crystal	symmetry	theory	net magnetic moment μ [μB/atom]
orthorhombic CsCu2Se3	Cmcm	r2SCAN meta-GGA	0.0